[SevenNet-0 (machine-learned potential)] NiCuAl2 (P3m1): bulk elastic modulus = 140 GPa
[DFT-PBEsol] NiCu2 (Fm-3m, no. 225): bulk elastic modulus = 136 GPa
[DFT-r2SCAN] cubic Laves phase Pt2Y: bulk elastic modulus = 179 GPa
[DFT (LDA)] SnTiSe4 (P-3m1): bulk elastic modulus = 51 GPa